Calculated properties

crystal; symmetry; case; functional; remark; result
gaseous YCl3(NHMe2); -; name: trichloro(dimethylamine)yttrium; binary-encounter-Bethe (BEB) theory on G0W0 levels//ωB97X-D3(BJ); not checked against measurements; "peak total electron-impact ionization cross section 23.1 Å²; electron energy at the peak of the ionization cross section 70 eV"
beta-Si3N4; P63/m; Tc on Si's site, net spin 1 μB at charge +2 and 2 μB at charge +1; DD-r2SCAN; -; "transition level above valence band (+2/+1) 0.55 eV; transition level below conduction band (+2/+1) 6.41 eV"
Ge (001) (2×1 phase, H-capped elsewhere); -; band of the antisymmetric Ge-H stretch of GeH3 bonded to Ge (4 modes per cell) at the reacting site after the step Ge2H6(g) → GeH3* + GeH3* (at the two atoms of one dimer (bare Ge and bare Ge)), slab model with a cell area of 2.6 nm²; r2SCAN+rVV10; the product may have lower forms; "mean length of the stretching bonds 1.530 Å; Cartesian force constant between the bond's two atoms (along the bond) 15.7 eV/Å²"
4H-SiC/SiO2 heterostructure formed on the polar faces (model no. 4); -; "C atom (bonded to 1 H at 1.08 Å and 3 C at 1.64 to 1.65 Å; 0.9 Å from the defect's centre; 0.9 Å into the 4H-SiC from the interface at the Si face (0001) of 4H-SiC) at a regular C-C bond with added F (charge -1; 0.2 Å into the 4H-SiC from the interface at the Si face (0001) of 4H-SiC) in a stack"; r2SCAN ΔSCF on HSE06 geometries; "atoms' shifts narrowly missed their lab check; one small model of the interface; the passivant doesn't stay bonded at the defect"; core-level C 1s binding-energy shift (relative to the same atom without the defect) -0.61 eV
monoclinic zirconium(IV) oxide; -; point defect Ti_Zr, spin state with total moment 0 μB for defect charge 0 and 1 μB for defect charge -1; r2SCAN; -; "mass-weighted displacement ΔQ between the charge states (0/-1) 1.38 amu^½ Å; largest displacement of an atom between the charge states (0/-1) 0.13 Å"
amorphous indium gallium zinc oxide (In:Ga:Zn = 2:1:2 in atomic ratio) with interstitial hydrogen; -; number of atoms: 161, sample index: 5, Fermi level: CBM, reference: ½H2; HISS; "a learned potential made the glass; not checked against measurements"; formation energy at the most stable site (charge +1) -1.09 eV
Ti in the symmetric tilt Σ3(112)/[1-10] GB of fcc Ir; -; Ir substitutional site, 3.7 Å off the boundary plane, 1 solute/0.72 nm²; r2SCAN; this method missed its lab check; segregation energy from a substitutional site in bulk Ir (negative if bound) 0.11 eV
amorphous indium gallium zinc oxide with an atomic ratio of In:Ga:Zn = 1:3:6; -; "O atom (bonded to 2 Ga and 1 Zn; 3.56 Å from the defect) at an O vacancy (charge +2; the missing O was bonded to 1 Ga and 3 Zn; nearest metals Ga at 2.0 Å, Zn at 2.1 Å, Zn at 2.7 Å, Zn at 2.8 Å and Ga at 3.4 Å)"; HSE06 on r2SCAN geometries; "such values missed their lab check; a learned potential made the glass"; quadrupole coupling C_Q of ¹⁷O 4.46 MHz